Computed values

DFT-r2SCAN predicts that a Ga atom (bonded to 5 O; 3.71 Å from the defect) at an O vacancy holding one H (charge +1; as H on metal; the missing O was bonded to 1 In and 2 Ga; nearest metals Ga at 1.7 Å, In at 2.0 Å, Ga at 2.6 Å, Ga at 3.3 Å and In at 3.4 Å) in non-crystalline In-Ga oxide of metal composition In:Ga = 1:2 (remark: such values missed their lab check; a learned potential made the glass) has a NQCC C_Q for Ga-71 of 11.7 MHz and an asymmetry parameter of the nuclear quadrupole interaction of 0.33.

DFT-r2SCAN predicts that an O atom (bonded to 4 In; 3.27 Å from the defect) at an O vacancy (charge +2; the missing O was bonded to 4 In; nearest metals In at 2.1 Å, In at 2.1 Å, In at 2.6 Å, In at 3.0 Å and In at 3.5 Å) in a-In2O3 (remark: such values missed their lab check; a learned potential made the glass) has a ¹⁷O QCC (C_Q) of 2.37 MHz and an asymmetry parameter of the nuclear quadrupole interaction of 0.76.

optB86b-vdW on r2SCAN geometries predicts that a substitutional rhenium impurity at the scandium site in Al-Sc compound Al3Sc in Pm-3m, no. 221 (remark: not checked against measurements) has a heat of solution of rhenium (references: bulk Re and bulk Sc) of 2.64 eV.

HISS gives interstitial H in amorphous In-La oxide (In:La = 5:1) (remark: a learned potential made the glass; not checked against measurements; some of its traps are shallow in r2SCAN, and may ionise in a larger cell) a std. dev. of the charge-state transition level ε(+1/-1) over sites of 0.33 eV and a std. dev. of ε(+1/-1) across sites, each charge state taken after any hop to lower energy of 0.33 eV.

DFT-PBEsol gives the band of the rock of CH3 bonded to Pt (6 modes per cell) at the reacting site after the step Pt(MeCp)Me3 → C9H15Pt* + H* (Pt(MeCp)Me3 dissociates at a C-H bond of the ring's methyl) on clean Ir(111) (cell covering 1.0 square nanometres) (remark: not checked against measurements; the product may have lower forms) an IR band intensity per simulation cell (electric field along the surface normal) of 17 km/mol.

PBE0-D3(BJ)//ωB97X-D3(BJ) predicts that the gas-phase dissociative ionization e⁻ + TePhCl → TePh + Cl⁺ + 2 e⁻ (remark: not checked against measurements) has a thermochemical onset at 0 K of 15.56 eV.

G0W0@ωB97X-D3(BJ)//ωB97X-D3(BJ) gives gaseous GaBr3(PMe3) (name: tribromo(trimethylphosphine)gallium) (remark: not checked against measurements) a vertical ionization energy from occupied level 14 (counted from the HOMO, degenerate levels as one) of 23.5 eV, a vertical ionization energy from occupied level 15 (counted from the HOMO, degenerate levels as one) of 23.7 eV, a vertical ionization energy from occupied level 16 (counted from the HOMO, degenerate levels as one) of 25.9 eV, a vertical ionization energy from occupied level 17 (counted from the HOMO, degenerate levels as one) of 26.4 eV, a vertical ionization energy from occupied level 18 (counted from the HOMO, degenerate levels as one) of 26.4 eV and a vertical ionization energy from occupied level 19 (counted from the HOMO, degenerate levels as one) of 26.5 eV.

r2SCAN on r2SCAN+rVV10 geometries gives a surface O atom (bonded to 2 H and Al; donating an H bond to Cl, donating an H bond to O; level with the adsorbate-free surface's top heavy atom) beside intact adsorbed BCl3 on AlN(0001), with OH on three in four of the top Al atoms and H2O on the rest (coverage 1.00 per nm²) (remark: the slab has an unscreened polarization field; the surface is metastable, as it has a lower form; a bond of the surface opens) a ground-state Bader charge of O of -1.46 e and a QTAIM charge of O in the presence of the core hole, including the hole's charge of -0.88 e.

HISS predicts that one added water molecule (whole or as two hydroxyls) in amorphous Ga-Zn oxide (Ga:Zn = 5:1) (remark: a learned potential made the glass; not checked against measurements, and a related check on crystals missed) has a site-to-site scatter (1σ) next to voids of the energy to dissociate the molecule into two OH groups of 0.36 eV.

PBEsol on HSE06 geometries predicts that interstitial O (charge 0; 0.3 Å into the amorphous HfO2 from the interface; nearest its centre are O at 0.0 Å, O at 1.4 Å and Si at 1.7 Å) in a stack of amorphous HfO2 on amorphous SiO2 (remark: atoms' shifts narrowly missed their lab check; one small model of the interface; a lower structure may be missing) has an initial-state O 1s binding energy shift due to the defect, for a single atom 1.4 Å from the defect centre of 1.45 eV, an initial-state Si 2p binding energy shift due to the defect, for a single atom 1.7 Å from the defect centre of 0.14 eV, an initial-state Hf 4f binding energy shift due to the defect, for a single atom 2.2 Å from the defect centre of -0.43 eV, an initial-state O 1s binding energy shift due to the defect, for a single atom 2.5 Å from the defect centre of 0.03 eV, an initial-state O 1s binding energy shift due to the defect, for a single atom 2.6 Å from the defect centre of -0.20 eV and an initial-state O 1s binding energy shift due to the defect, for a single atom 2.7 Å from the defect centre of 0.07 eV.

DFT-r2SCAN predicts that a substitutional oxygen impurity at the phosphorus site complexed with a substitutional nitrogen impurity at the phosphorus site in gallium phosphide (GaP) (charge -1, C1 symmetry, local vibrational mode: the highest of 5) (remark: the cell may be too small) has a kinetic energy distribution (KED) fraction for the N atom in the defect of 0.87, a kinetic energy distribution (KED) fraction for the O atom in the defect of 0.05, a fraction of the mode's kinetic energy on a Ga atom 2.02 Å from the defect's N atom of 0.03 and an angular deviation from ⟨111⟩ of the motion of the nitrogen atom in the defect of 9 °.

ωB97X-D3(BJ) predicts that the gas-phase oxidative addition Rh(MeCp) + CH4 → RhH(MeCp)(CH3) has a S(TS) − S(reactants) at 298 K and 1 bar, triplet path, step 2 of 2, reactants at infinite separation of -122.9 J/(mol K) and a zero-point contribution to the transition-state enthalpy relative to the separated reactants, triplet path, step 2 of 2 of -7.1 kJ mol⁻¹.

r2SCAN+rVV10 predicts that the ligand transfer F* + SiHCl3 → Cl* + SiHFCl2, which hands Cl to a top La atom (originally bonded to 9 F) on LaF3(0001) (1.33 nm² cell) (remark: not checked against measurements) has a most strongly bound state energy found, relative to the isolated reactants of -1.37 eV.

ωB97X-D3(BJ) gives the transition state of the gas-phase silylation Mo(CH2CHCH2)Cp(CO)2 + SiH2Cl2 → Mo(SiHCl2)Cp(CO)2 + CH3CHCH2 (singlet pathway) a H-C distance (forming bond) of 1.65 Å and a Mayer bond order of the forming H-C bond of 0.22.

LDA on r2SCAN+rVV10 geometries predicts that a vacuum-separated ZrO2 (-111) slab containing 6 cation layers and constructed from the monoclinic structure (space group P21/c) (bare, doped with 1 La for Zr and 1 F for O per 44 Å² cell, dopants in the middle layers) (remark: not checked against measurements) has a La dopant solution energy vs. hexagonal La2O3 and HF taken in and monoclinic ZrO2 and H2O expelled of -0.178 eV per La and an unsigned change in vacuum-level step relative to the undoped film of 0.34 eV.

r2SCAN+rVV10 predicts that the band of the rock of SiH3 bonded to Si (2 modes per cell) at the reacting site after the step Si2H6(g) → Si2H5* + H* (at two bonded surface atoms (bare Si and bare Si)) on otherwise H-covered Si(110) (1.3 nm² cell) (remark: not checked against measurements; the product may have lower forms) has an IR band intensity per simulation cell (electric field along the surface normal) of 12 km/mol.

RPBE//rev-vdW-DF2 predicts that the reaction SiH3CH3* → SiH2CH3* + H* on Si-terminated CoSi2(111) precovered with 4.0 (Cp) per nm² (1.49 nm² cell) (remark: the layer has a lower arrangement that the search missed; the barrier may be too high, as the path starts above the reactants' lowest state; the saddle is mainly another motion than the bond's breaking; the clean surface's cell may differ in width; it binds differently on the clean surface) has a transition-state destabilization relative to the clean surface, both energies referenced to the gas (positive = less stable) of 1.41 eV.

LAK on r2SCAN geometries gives an O atom (neighbours Zn at 1.94 Å (which has 4 O), Zn at 1.95 Å (5 O), Ga at 1.97 Å (5 O), In at 2.50 Å (4 O); 3.4 Å from the defect) at an O vacancy holding one H (charge -1; as H on metal; the missing O was bonded to 1 In, 1 Ga and 1 Zn; nearest metals Ga at 1.5 Å, In at 1.8 Å, Zn at 2.3 Å, In at 3.4 Å and Ga at 3.6 Å) in amorphous InGaZnO_x (In/Ga/Zn molar ratio 1/4/1) (remark: such values missed their lab check; a learned potential made the glass; metals trap two of the electrons, and in HSE06 such forms are almost never as stable as charge +1) a ¹⁷O QCC (C_Q) of -2.93 MHz and an asymmetry parameter of the nuclear quadrupole interaction of 0.60.

r2SCAN+rVV10//rev-vdW-DF2 gives the reaction SiH3N(CH3)2* → N(CH3)2* + SiH3* on Si-terminated tetragonal WSi2(112) precovered with 14.5 F per nm² (1.24 nm² of surface per periodic cell) (remark: the same calculation in rev-vdW-DF2 missed its lab check on clean surfaces' barriers; the surface itself rearranges; the layer rearranges into a higher form than its reference, and a lower one may exist; the layer has a lower arrangement that the search missed; the barrier may be too high, as the path starts above the reactants' lowest state; may include a further rebuilding of the surface) a forward barrier Ea,fwd, referenced to the adsorbed reactant of 2.66 eV.

DFT-PBEsol gives boundary diffusion of Nb in hcp Ru along the (11-21)[1-100] symmetric tilt boundary (remark: the same calculation in r2SCAN missed its lab check) a segregation energy referenced to the solute's lowest-energy site in bulk Ru (negative values favor segregation) of -0.36 eV.

r2SCAN on HSE06 geometries gives Hf on In's site next to Li on Zn's site in InGaZnO4 in P2/m (Ga and Zn ordered in rows, charge +1, spin 1/2, on the In site with 6 O at a mean 2.19 Å, about C1 symmetry) a spin population summed over all Ga atoms of -0.02 electrons, a spin population summed over all Hf atoms of 0.00 electrons, a spin population summed over all In atoms of 0.00 electrons, a spin population summed over all Li atoms of 0.00 electrons, a spin population summed over all O atoms of 0.99 electrons and a spin population summed over all Zn atoms of 0.04 electrons.

HSE06-D3(BJ)//r2SCAN+rVV10 predicts that the reaction O-H* + O-SnBr3* → (O)2SnBr2* + HBr (later ligand exchange; following O-H* + SnBr4 → O-SnBr3* + HBr; the grafted Sn is bonded to one O and one OH of the surface) on hydroxylated (110) face of rutile SnO2 with 4.7 terminal OH and 4.7 bridging OH per nm² (cell cross-section 1.29 nm² parallel to the surface) (remark: not checked against measurements; sensitive to the slab's thickness) has an energy of reaction to the separated products of 1.48 eV, an energy of reaction to the adsorbed products (desorption not included) of 1.15 eV and an energy required to desorb the gaseous product of 0.34 eV.

DFT-PBEsol predicts that a substitutional iron impurity at the silicon site in 4H-SiC in P63mc, no. 186 (4H structure, defect on Si_h with net charge +2 and 2 unpaired electrons) (remark: from a small supercell, whose images affect the defect strongly) has a nearest-neighbor Fe–C distance of 1.85 Å and a 2nd to 4th shortest Fe–C interatomic distance of 1.86 Å.

DFT-r2SCAN predicts that rhenium in an interstitial position in tantalum nitride (TaN) in P-6m2, no. 187 has a Bader charge on Re of -0.24 e, a Re magnetic moment of 0 μ_B, a defect relaxation volume of 26.1 Å³, a minimum Re-N distance of 1.84 Å and a minimum Re-Ta distance of 2.36 Å.